Simulation summary

| crystal | space group | system | theory | remark | result |
|---|---|---|---|---|---|
| Cr2CN | P-6m2, No. 187 | superlattice with a 1 + 1 repeat | r2SCAN meta-GGA | doubtful: two programs disagree under PBEsol | extinction coefficient κ (λ = 589 nm) 4.283 |
| Ag5Sn | Cmmm | - | DFT (PBEsol) | doubtful: two programs disagree under PBEsol | extinction coefficient κ (λ = 589 nm) 3.816; refractive index n (λ = 193 nm) 1.105 |
| Ta3Ga | Cmcm | - | DFT (PBEsol) | doubtful: two programs disagree under PBEsol | extinction coefficient κ (λ = 589 nm) 3.120; extinction coefficient κ (λ = 193 nm) 2.421 |
| NbCo4Cu | F-43m | - | r2SCAN meta-GGA | doubtful: two programs disagree under PBEsol | extinction coefficient κ (λ = 589 nm) 3.772; extinction coefficient κ (λ = 193 nm) 2.170 |
| Cr8InGa | P4/n | 2 + 2 superlattice | r2SCAN meta-GGA | doubtful: two programs disagree under PBEsol | extinction coefficient κ (λ = 589 nm) 4.108 |